DFT results

B2 TiOs (space group Pm-3m, no. 221) (crystal structure from r2SCAN) was studied in r2SCAN + SOC + Boltzmann transport with a constant relaxation time (remark: the same calculation in r2SCAN missed its lab check on Hall coefficients for a constant mean free path), where its 295 K ordinary Hall coeff. (low field, − for electrons, + for holes) equals 4.06 ×10⁻¹⁰ m³/C.
Within PBEsol + Boltzmann transport with a constant relaxation time, LaRu3B2 (space group P6/mmm, no. 191) (crystal structure from r2SCAN) (remark: the same calculation in r2SCAN missed its lab check on Hall coefficients for a constant mean free path) is found to have a low-field ordinary Hall constant at 295 K for a field applied along the a direction (positive if hole-like) of 1.44 ×10⁻¹⁰ m³/C, a low-field ordinary Hall coefficient R_H at 295 K for B ∥ c of 0.559 ×10⁻¹⁰ m³/C and an orientationally averaged weak-field ordinary Hall coefficient at 295 K of 1.15 ×10⁻¹⁰ m³/C.
fluorite-type LuH2 (space group Fm-3m) (r2SCAN structure) was studied in r2SCAN + SOC + Boltzmann transport with a constant mean free path (remark: the same calculation in r2SCAN missed its lab check), where its 295 K ordinary Hall coeff. (low field, − for electrons, + for holes) equals 0.139 ×10⁻¹⁰ m³/C.
Ca2Pd2Ag (space group Immm) (r2SCAN structure, axes a < b < c) was studied in HSE06 + Boltzmann transport with a constant mean free path (remark: the same calculation in r2SCAN missed its lab check), where its low-field ordinary Hall constant at 295 K for a field applied along the a direction (positive if hole-like) equals -2.68 ×10⁻¹⁰ m³/C, its ordinary Hall coefficient R_0 at 295 K in a weak field parallel to b (negative for electron-like carriers) equals -4.34 ×10⁻¹⁰ m³/C, its low-field ordinary Hall coefficient R_H at 295 K for B ∥ c equals -2.10 ×10⁻¹⁰ m³/C and its orientationally averaged weak-field ordinary Hall coefficient at 295 K equals -3.04 ×10⁻¹⁰ m³/C.
BaAl2Ge2 (space group Pnma) (r2SCAN structure, axes b < a < c) was studied in PBEsol + Boltzmann transport with a constant mean free path (remark: the same calculation in r2SCAN missed its lab check; the mean Hall coefficient's sign depends on the scattering that is assumed; so anisotropic that a polycrystal's value can lie far from the mean), where its low-field ordinary Hall constant at 295 K for a field applied along the a direction (positive if hole-like) equals 14.3 ×10⁻¹⁰ m³/C, its ordinary Hall coefficient R_0 at 295 K in a weak field parallel to b (negative for electron-like carriers) equals 39.9 ×10⁻¹⁰ m³/C, its low-field ordinary Hall coefficient R_H at 295 K for B ∥ c equals -9.69 ×10⁻¹⁰ m³/C and its orientationally averaged weak-field ordinary Hall coefficient at 295 K equals 14.9 ×10⁻¹⁰ m³/C.
Within PBEsol + Boltzmann transport with a constant relaxation time, LiMgPdSb (space group F-43m, no. 216) (crystal structure from r2SCAN) (remark: the same calculation in r2SCAN missed its lab check on Hall coefficients for a constant mean free path; the lattice has imaginary phonons at 295 K in one or more functionals) is found to have a 295 K ordinary Hall coeff. (low field, − for electrons, + for holes) of 11.6 ×10⁻¹⁰ m³/C.
Within LAK + Boltzmann transport with a constant relaxation time, HfGa (space group Pbcm, no. 57) (structure relaxed with r2SCAN, axes chosen so that a > b > c) (remark: the same calculation in r2SCAN missed its lab check on Hall coefficients for a constant mean free path; so anisotropic that a polycrystal's value can lie far from the mean) is found to have a low-field ordinary Hall constant at 295 K for a field applied along the a direction (positive if hole-like) of -5.83 ×10⁻¹⁰ m³/C, an ordinary Hall coefficient R_0 at 295 K in a weak field parallel to b (negative for electron-like carriers) of 1.49 ×10⁻¹⁰ m³/C, a low-field ordinary Hall coefficient R_H at 295 K for B ∥ c of -3.63 ×10⁻¹⁰ m³/C and an orientationally averaged weak-field ordinary Hall coefficient at 295 K of -2.66 ×10⁻¹⁰ m³/C.
BaNb4O6 (space group P4/mmm) (r2SCAN structure) was studied in HSE06 + Boltzmann transport with a constant mean free path (remark: the same calculation in r2SCAN missed its lab check), where its low-field ordinary Hall constant at 295 K for a field applied along the a direction (positive if hole-like) equals -2.56 ×10⁻¹⁰ m³/C, its low-field ordinary Hall coefficient R_H at 295 K for B ∥ c equals -0.894 ×10⁻¹⁰ m³/C and its orientationally averaged weak-field ordinary Hall coefficient at 295 K equals -2.00 ×10⁻¹⁰ m³/C.